r2SCAN predicts that a Zn atom (bonded to 4 O; 2.25 Å from the defect) at interstitial H (charge +1; as a hydroxyl; nearest metals Zn at 2.3 Å, Zn at 2.4 Å, Zn at 2.4 Å, Zn at 2.6 Å and Zn at 2.6 Å) in amorphous indium zinc oxide with an atomic In:Zn ratio of 1:3 (remark: such values missed their lab check; a learned potential made the glass; the sign means little, as η is near 1) has a C_Q(⁶⁷Zn) of 18.4 MHz and an electric-field-gradient (EFG) asymmetry η of 0.94.

r2SCAN predicts that a Zn atom (bonded to 4 O; 3.49 Å from the defect) at interstitial H (charge +1; as a hydroxyl; nearest metals In at 2.3 Å, Zn at 2.5 Å, In at 2.6 Å, Zn at 3.0 Å and In at 3.1 Å) in In-Ga-Zn oxide (amorphous, 2:1:3 metal atomic ratio) (remark: such values missed their lab check; a learned potential made the glass) has a C_Q(⁶⁷Zn) of 34.1 MHz and an electric-field-gradient (EFG) asymmetry η of 0.80.

r2SCAN gives a Zn atom (bonded to 4 O; 2.69 Å from the defect) at an O vacancy (charge +2; the missing O was bonded to 1 In and 2 Ga; nearest metals Ga at 2.4 Å, Zn at 2.7 Å, Ga at 2.7 Å, In at 2.8 Å and Zn at 2.8 Å) in amorphous InGaZnO4 (cooled at 3 K/ps) (remark: such values missed their lab check; a learned potential made the glass) a C_Q(⁶⁷Zn) of 31.7 MHz and an electric-field-gradient (EFG) asymmetry η of 0.80.

r2SCAN predicts that a Zn atom (bonded to 4 O; 3.87 Å from the defect) at interstitial H (charge +1; as a hydroxyl; nearest metals In at 2.5 Å, Ga at 2.7 Å, In at 2.7 Å, In at 2.9 Å and Ga at 2.9 Å) in In-Ga-Zn oxide (amorphous, 2:1:2 metal atomic ratio) (remark: such values missed their lab check; a learned potential made the glass) has a C_Q(⁶⁷Zn) of 14.9 MHz and an electric-field-gradient (EFG) asymmetry η of 0.86.